LDA predicts that K2SnCl6 (potassium chlorostannate) (space group P-3m1, no. 164) has a computed VBM–CBM gap of 2.49 eV.
r2SCAN gives K2CdSnS4 (space group I-42m) (remark: without LO-TO splitting) a highest optical phonon frequency at Γ of 355 cm-1.
PET-OMat-S (machine-learned potential) predicts that CdPdAu6 (space group I4/mmm, no. 139) (under 2 GPa) (remark: without LO-TO splitting) has a highest optical phonon frequency at Γ of 153 cm-1.
PBEsol predicts that Ti3Al5 (space group Cmmm, no. 65) has an electron-phonon coupling constant λ of 0.267 and an electronic mean free path at T = 300 K of 6.394 nm.
r2SCAN gives CrCu3TeSe3 (space group R3m, no. 160) a ΔE_f of -0.32 eV/atom.
r2SCAN gives A15 V3Ir (space group Pm-3n) (+1.2% biaxial strain in the (111) plane) (remark: without LO-TO splitting) a highest optical phonon frequency at Γ of 337 cm-1.
r2SCAN gives ZnCd2 (space group Fm-3m) an unscreened plasma energy averaged over polarisation directions of 8.730 eV and a product of resistivity and electron mean free path, averaged over directions of 8.993 10⁻¹⁶ Ω m².
PBEsol gives MoCr5 (space group C2/m, no. 12) a ΔE_f of 0.06 eV/atom.
PET-OMat-S (machine-learned potential) gives YAg2Zn2 (space group I4/mmm, no. 139) (+2.4% (110) biaxial strain) (remark: without LO-TO splitting) a highest optical phonon frequency at Γ of 206 cm-1.
PBEsol predicts that BaAgPSe3 (space group P21/m) has a ΔE_f of -0.67 eV/atom.
HSE06 gives Na4Au2PSb (space group Amm2) a computed VBM–CBM gap of 0.73 eV.
r2SCAN+D3(BJ) predicts that Na3VS2Se2 (space group Cmm2, no. 35) has an atomic volume of 40.0 Å^3/atom.
HISS predicts that TiNb3C2 (space group P3m1, no. 156) has a computed VBM–CBM gap of 0.00 eV.
PBEsol gives Nb3VSi2C2 (space group P3m1, no. 156) a K_0 of 219 GPa.
r2SCAN predicts that Ba2Cu2Cd2S5 (space group C2/m, no. 12) (+2% strain along the [001] axis, no transverse cell relaxation) has a strain energy E_s of 1.925 meV per atom and an axial stress under uniaxial loading (tensile positive) of 1.259 GPa.
HSE06 predicts that Ba4Pd4Te3Se (space group Imm2, no. 44) (+1% (010) biaxial strain) has a computed E_g (direct) of 0.581 eV, a strain energy E_s of 2.406 meV per atom and an average in-plane stress (tensile positive) of 1.333 GPa.